DFT (PBE) gives an isolated sheet of niobium disulphide (NbS₂) a density of states within about 0.2 eV of the Fermi level of 0.889 states/eV per atom and a mean in-plane Young's modulus of the sheet of 87.81 N/m.